{"formula": "Co", "sg": "P63/mmc, no. 194", "case": "ledge along [-12-10] characteristic of vicinal planes tilted towards (0001) from the (10-11) face, (30-34) vicinal slab, no reconstruction, step height 1 layer, terrace width 14.5 Å, short first interlayer spacing on the terrace, second-lowest-energy step-edge termination (PBEsol), minimum coordination number 7 at Co, mean for Co sites of coordination number 9 within 2.92 Å", "xc": "PBEsol", "atomic shift from the bulk-truncated position perpendicular to the vicinal plane (positive toward the vacuum) [angstrom]": -0.02, "average relative bond-length change Δd/d_bulk [%]": -0.6, "occupied d-band center relative to the Fermi level [eV]": -2.02, "magnetic moment on the atom [μ_B]": 1.70}
{"formula": "MoSi2", "case": "[1-10] step on the (110) surface, C11b-type, bulk-terminated one-layer-high step, vicinal (3 3 -2), terrace width 11.7 Å, next-to-most-stable edge termination in PBEsol at mid-range chemical potentials, lowest-CN atom Si (CN = 5), stoichiometric, at the 5-fold-coordinated Si atom (cutoff 3.13 Å)", "xc": "PBEsol", "atomic shift from the bulk-truncated position perpendicular to the vicinal plane (positive toward the vacuum) [angstrom]": 0.06, "average relative bond-length change Δd/d_bulk [%]": -1.3}